{"compound": "(0001) Co1 S6 Ta3 surface", "space_group": "P6322, hexagonal", "system": "slab: large", "method": "RPBE", "RPBE adsorption energy of H [eV]": 0.20, "RPBE-calculated adsorption energy E_ads for OH [eV]": -0.32, "difference in adsorption energy (H minus OH) calculated with the RPBE functional [eV]": 0.52}
{"compound": "IrPd3Sb4", "space_group": "P-3m1", "system": "(10-11) surface", "method": "RPBE", "RPBE adsorption energy of H [eV]": 0.34, "RPBE adsorption energy of S [eV]": -0.17, "hydrogen adsorption energy minus sulfur adsorption energy calculated with the RPBE functional [eV]": 0.50}
{"compound": "holmium digallide", "space_group": "Imma, orthorhombic", "method": "RPBE", "RPBE adsorption energy of H [eV]": -0.22}
{"compound": "LiCo3Ga4", "space_group": "Im-3m", "system": "(110) surface", "method": "RPBE", "RPBE adsorption energy of H [eV]": -0.29}
{"compound": "FeNiB", "space_group": "C2", "system": "(001) surface", "method": "RPBE", "RPBE adsorption energy of H [eV]": -0.28, "RPBE-calculated adsorption energy E_ads for OH [eV]": -0.39, "difference in adsorption energy (H minus OH) calculated with the RPBE functional [eV]": 0.11}
{"compound": "CoGeTe", "space_group": "Pbca", "system": "(010) surface, slab: large", "method": "RPBE", "RPBE adsorption energy of H [eV]": 0.10, "RPBE adsorption energy of S [eV]": -0.24, "hydrogen adsorption energy minus sulfur adsorption energy calculated with the RPBE functional [eV]": 0.34}
{"compound": "(112) Al2 W1 Zn1 surface", "space_group": "I4/mmm, tetragonal", "system": "slab: large", "method": "RPBE", "RPBE adsorption energy of H [eV]": -0.56}
{"compound": "(011) Ge2 Ir1 Pt1 surface", "space_group": "P21/m, monoclinic", "system": "slab: large", "method": "RPBE", "RPBE adsorption energy of H [eV]": -0.18, "RPBE adsorption energy of S [eV]": -0.51, "hydrogen adsorption energy minus sulfur adsorption energy calculated with the RPBE functional [eV]": 0.33}